According to DD-PBE0 on HSE06 geometries, Al on Si's site next to Al on Si's site in beta-Si3N4 (P63/m) (charge -1, spin 1/2, about Cs symmetry, nucleus: N with 3 Si at 1.74 to 1.75 Å, 2.84 Å from the atom with the most spin, mean of 2 alike) has an isotropic ¹⁴N hyperfine coupling a of 5.79 MHz, an axial ¹⁴N hyperfine coupling b (A∥ = a + 2b) of 4.48 MHz, a quadrupole coupling eQVzz/h of ¹⁴N of -1.60 MHz and a net spin on the atom (in its Voronoi cell) of 0.077 electrons.
At the HSE06 hybrid DFT level, a Bi–C defect pair (Bi_Si–C_Si) in Si (net spin 1 μB at charge 0 and 0 μB at charge -1) (remark: such barriers missed their lab check, and real ones can be far lower) shows a classical capture barrier from the configuration-coordinate curves (electron capture at charge 0) of 0.00 eV, a Marcus capture barrier (electron capture at charge 0) of 0.00 eV and a Marcus capture barrier (hole capture at charge -1) of 1.29 eV.
At the PBEsol on r2SCAN+rVV10 geometries level, Ruddlesden-Popper Sr4Ti3O10 with 2 La_Sr + 2 Sc_Ti in a supercell of 2 formula units (lowest arrangement found, stress-free, space group P1, the ideal Ruddlesden-Popper cell's axes a ≤ b) (remark: this method missed its lab check; the Ruddlesden-Popper cell can't hold tilts that may lower it) shows an optical permittivity along a of 5.28, an optical permittivity along b of 5.29 and an optical permittivity along c of 5.16.
At the HSE06 on r2SCAN geometries level, a Ga atom (bonded to 4 O at 1.81 to 1.90 Å) (the higher in coupling of 2 such) in amorphous In-Ga-O with In:Ga = 1:5 (defect-free, quenched sample 3) (remark: such values missed their lab check; a learned potential made the glass; the sign means little, as η is near 1) shows a quadrupole coupling C_Q of ⁷¹Ga of -17.8 MHz.
According to harmonic transition-state theory on optB88-vdW//rev-vdW-DF2, the dissociation of adsorbed CH3CH2I to adsorbed CH3CHI and H on Ir(111) with 3.1 preadsorbed acetylacetonate ligands per nm² (1.61 nm² cell, acac: acetylacetonate) (remark: the same calculation in rev-vdW-DF2 missed its lab check on clean surfaces' barriers; the layer rearranges into a higher form than its reference, and a lower one may exist; the layer rearranges into a lower form than its reference; the layer has a lower arrangement that the search missed; the search may have missed a lower arrangement of the layer) has a log10 of the backward rate constant in s⁻¹ (300 °C, per site at unit coverages) of 2.6.
According to r2SCAN ΔSCF, a Zn atom (with a share of the trapped electrons; neighbours O at 1.97, 2.00 and 2.07 Å; nearest metal Zn at 2.51 Å; 1.81 Å from the defect) at an O vacancy (charge 0; the missing O was bonded to 4 Zn; nearest metals Zn at 1.6 Å, Zn at 1.8 Å, Zn at 1.8 Å, Zn at 2.2 Å and Zn at 2.7 Å) in amorphous In-Zn oxide (In:Zn = 1:5) (remark: not checked against measurements; a learned potential made the glass; it may ionize in a larger cell) has a core-level Zn 2p binding-energy shift (relative to its element's mean in the defect-free film) of -0.12 eV.
At the HSE06 on r2SCAN geometries level, an O atom (bonded to 4 In; 3.50 Å from the defect) at interstitial H (charge -1; as H on metal; nearest metals In at 1.9 Å, In at 2.0 Å, In at 2.9 Å, In at 3.1 Å and In at 3.3 Å) in amorphous In-Zn-O with In:Zn = 5:1 (remark: such values missed their lab check; a learned potential made the glass; usually not the lowest form at this charge; includes a lasting rearrangement of the glass) shows a quadrupole coupling C_Q of ¹⁷O of 2.43 MHz.
At the r2SCAN ΔSCF on r2SCAN+rVV10 geometries level, a C atom (in CO; bonded to O, and to 3 Ni of the surface) of reacted Mo(CO)6 (split into C5MoO5 (on Ni) and CO (on Ni)) on pristine Ni(111) (coverage 1.20 per nm²) (remark: not checked against measurements; other products may be lower) shows a core-level C 1s binding-energy shift (relative to C bonded to O and Mo in gaseous hexacarbonylmolybdenum, after adding the adsorbate-free surface's work function) of -3.23 eV, an initial-state part of the C 1s shift (relative to C bonded to O and Mo in gaseous hexacarbonylmolybdenum, after adding the adsorbate-free surface's work function) of -0.38 eV and a final-state (screening) part of the C 1s shift (relative to C bonded to O and Mo in gaseous hexacarbonylmolybdenum, after adding the adsorbate-free surface's work function) of -2.85 eV.
At the binary-encounter-Bethe (BEB) theory on G0W0 levels//ωB97X-D3(BJ) level, gaseous IrCp(C2H4)(CO) (name: carbonyl(cyclopentadienyl)(ethylene)iridium) (remark: not checked against measurements) shows an electron-impact ionization rate coefficient (Maxwellian electrons, kT = 2 eV) of 1.5e-15 m³/s, an electron-impact ionization rate coefficient (Maxwellian electrons, kT = 3 eV) of 8.9e-15 m³/s, an electron-impact ionization rate coefficient (Maxwellian electrons, kT = 5 eV) of 4.7e-14 m³/s and an electron-impact ionization rate coefficient (Maxwellian electrons, kT = 10 eV) of 2.1e-13 m³/s.
According to rev-vdW-DF2, RuCp2 adsorbed on Al/Ru-terminated RuAl(110) has a zero-point energy change on adsorption of -0.05 eV, a net Bader charge on the adsorbate of 0.02 e, a work function change on adsorption (one adsorbate per 1.77 nm²) of -0.76 eV and a highest harmonic wavenumber of the adsorbate of 3154 cm-1.
At the harmonic transition-state theory on r2SCAN+rVV10//rev-vdW-DF2 level, SiH3CH3* → CH3* + SiH3* on CO-precovered (3.4 nm⁻²) Co/Si-terminated CoSi(100) (1.17 nm² cell) (remark: the same calculation in rev-vdW-DF2 missed its lab check on clean surfaces' barriers; the slab's lower magnetic state isn't used) shows a log10 of the forward rate constant in s⁻¹ (200 °C) of 0.3, a log10 of the forward rate constant in s⁻¹ (300 °C) of 2.5, a log10 of the forward rate constant in s⁻¹ (400 °C) of 4.0, a log10 of the backward rate constant in s⁻¹ (300 °C, per site at unit coverages) of 0.8 and a log10 of the reaction probability per collision from the gas (300 °C, if the layer doesn't block it) of -0.2.
At the rev-vdW-DF2 level, the Rh(100) surface with a layer of adsorbed MeCp ligands (1.16 nm² cell) (remark: a forced packing, past saturation) shows a work function (4.3 per nm²) of 3.92 eV and a mean Bader charge per adsorbate (4.3 per nm²) of -0.27 e.